DFT results

[r2SCAN+D3(BJ)] SrHOI (P6_3mc, No. 186): ΔHf = -2.1 eV atom⁻¹
[rVV10] Ge2InSbSe5 (R3m): ΔHf = -0.3 eV atom⁻¹
[rVV10] HfTiSe4 (C2/m): ΔHf = -1.2 eV atom⁻¹
[r²SCAN] BaSr4Te5 (I4/mmm, No. 139): ΔHf = -2.0 eV atom⁻¹
[OFR2] Au2TaMg (I4/mmm, No. 139): ΔHf = -0.1 eV atom⁻¹
[GGA-PBEsol] Sc2GeS (I-42d): ΔHf = -0.8 eV atom⁻¹
[r2SCAN+D3(BJ)-ATM] Al2GaInSb2As2 (Cm, No. 8): ΔHf = -0.3 eV atom⁻¹
[optB88-vdW] TiTaGeSi3 (C2, No. 5) (remark: doubtful: it includes the strain energy of another functional's geometry): ΔHf = -0.3 eV atom⁻¹
[optB86b-vdW] AgSbSe (Pnma, No. 62) (remark: doubtful: it includes the strain energy of another functional's geometry): ΔHf = 0.0 eV atom⁻¹
[RPA@r2SCAN] ZrTe (Fm-3m): ΔHf = -0.6 eV atom⁻¹
[HSE] Ru2CO (R3m) (remark: doubtful: it includes the strain energy of another functional's geometry): ΔHf = 0.1 eV atom⁻¹
[HSE] TaLiTe2 (P6_3/mmc, No. 194): ΔHf = -0.7 eV atom⁻¹
[MS1] Zr3C (Immm, No. 71): ΔHf = -0.4 eV atom⁻¹
[r²SCAN] Sn2Sc (Cmcm, No. 63): ΔHf = -0.5 eV atom⁻¹
[GGA-PBEsol] Zr4Sn3HfN2 (Fmmm, No. 69): ΔHf = -0.5 eV atom⁻¹
[LDA] TaWCN (Pm) (remark: doubtful: it includes the strain energy of another functional's geometry): ΔHf = -0.8 eV atom⁻¹
[BEEF-vdW] Ti4AsN2S (P-6m2): ΔHf = -1.4 eV atom⁻¹
[HSE] Al7As2Sb5 (R3m, No. 160): ΔHf = -0.3 eV atom⁻¹
[r²SCAN] InNi6Ti (P4/mmm, No. 123): ΔHf = -0.3 eV atom⁻¹
[r²SCAN] Mg3Sc2Fe (P4/mmm): ΔHf = 0.0 eV atom⁻¹
[HSE06+D3(BJ)] LaAt3 (Cmcm, No. 63): ΔHf = -1.8 eV atom⁻¹
[GGA-PBEsol] SnCo (P2_1/m, No. 11) (remark: doubtful: it relaxed to a cell whose proportions differ from the given one's by over 8%): ΔHf = 0.0 eV atom⁻¹ [expt.: SnCo (P6/mmm): formation enthalpy = -7 kcal/mol (298 K)]
[HSE] BeZnSi2As4 (I-42m) (remark: doubtful: it includes the strain energy of another functional's geometry): ΔHf = -0.3 eV atom⁻¹
[GGA-PBEsol] Na2TlBiI4Br2 (P1): ΔHf = -1.0 eV atom⁻¹
[r²SCAN] ZrReSn2S8 (C2/m): ΔHf = -0.7 eV atom⁻¹
[r²SCAN] SnMn2Sr2Ge (Imma, No. 74) (remark: not the ground state; doubtful): ΔHf = -0.5 eV atom⁻¹
[PET-OMat-S (machine-learned potential)] ZnCd5Se4Te2 (P3m1, No. 156): ΔHf = -0.5 eV atom⁻¹
[SevenNet-0 (machine-learned potential)] Ta2ZnSe6 (P4_2/mnm, No. 136): ΔHf = -0.5 eV atom⁻¹
[HSE] Ga3PAsSb (C222, No. 21): ΔHf = -0.4 eV atom⁻¹
[r²SCAN] Sr2SnPbBr8 (C2/m) (remark: doubtful: it includes the strain energy of another functional's geometry): ΔHf = -1.8 eV atom⁻¹
[OFR2] AuRhNb (I4mm, No. 107): ΔHf = -0.3 eV atom⁻¹
[PET-OMAD-S+D3(BJ) (machine-learned potential)] CsRbNa2S2 (P4mm): ΔHf = -1.2 eV atom⁻¹